Task: estimate the DFT-PBEsol result for MgHf2O5 (space group Cmcm) (at 5 GPa) (remark: doubtful).
Answer: electron effective mass 0.50 mₑ

Task: estimate the DFT-PBEsol result for ordered Mg0.5Zn0.5SnO3 (space group R3) (-2.4% biaxial strain in the (0001) plane).
Answer: ΔE vs. the undeformed cell 15.82 meV/atom and average in-plane normal stress (+ tensile, − compressive) -9.054 GPa

Task: estimate the DFT-PBE result for ZrTi5N6 (space group C2/m).
Answer: formation energy from the elements -1.8 eV per atom

Q: What does AM05 give for CoMn2SnO6 (space group R3)?
A: The D(E) averaged from about 0.2 eV below to about 0.2 eV above E_F is 0.422 states/eV per atom, the spin polarization near the Fermi level is 99.47 % and the largest local magnetic moment (spin contribution) is 4.017 μ_B.

Task: estimate the DFT (LDA) result for Fe3Co4PtNi4 (space group Pmm2).
Answer: net magnetization 1.4 Bohr magnetons per atom

Task: estimate the r2SCAN+rVV10 result for ordered MoReS2.5Se1.5 (space group Pm).
Answer: D(E) averaged from about 0.4 eV below to about 0.4 eV above E_F 0.416 states/eV per atom

Task: estimate the Tersoff (force field) result for ordered Ge0.1Si0.9 (space group R3m) (+1% uniaxial strain along [1-100]).
Answer: atomic volume 20 Å³ per atom

Task: estimate the r2SCAN+rVV10 result for PdNi3GeSi3 (space group Pm) (+1% uniaxial strain along [010]).
Answer: D(E) averaged from about 0.2 eV below to about 0.2 eV above E_F 0.312 states/eV per atom

Task: estimate the optB86b-vdW result for ordered SnS0.5Se1.5 (space group P3m1).
Answer: atomic volume 24 Å³ per atom

Task: estimate the PET-OMAD-S (machine-learned potential) result for a sheet of W2S3Se (+2% uniaxial strain along a shortest lattice vector).
Answer: ΔE vs. the undeformed cell 4.712 meV/atom and 2D uniaxial stress σ (positive in tension) 2.514 N/m

Task: estimate the rev-vdW-DF2 result for SnMgO2 (space group Cmc21) (at 1 GPa).
Answer: electron effective mass 0.25 mₑ

Task: estimate the DFT-PBEsol result for Na3Cr3GeO8 (space group P2/m) (-1% uniaxial strain along [010]).
Answer: atomic volume 11 Å³ per atom

Q: What does DFT-PBE give for TiNbVN3 (space group Imm2) (-1.5% uniaxial strain along [100])?
A: The atomic volume is 10 Å³ per atom.

Task: estimate the DFT-PBE result for delta′-Ti2N (space group I41/amd) (-1% biaxial strain in the (100) plane).
Answer: D(E) averaged from about 0.2 eV below to about 0.2 eV above E_F 0.424 states/eV per atom

Q: What does DFT-PBE give for alpha-tungsten silicide (+1% biaxial strain in the (001) plane)?
A: The strain perpendicular to the (001) plane is -0.332 %.

Q: What does DFT-PBEsol give for VWO5 (space group Amm2) (on the lattice of SnWO5)?
A: The average nearest-neighbor distance ⟨d_NN⟩ is 1.894 Å and the average distance from the V site to its 5 nearest neighbors is 1.996 Å.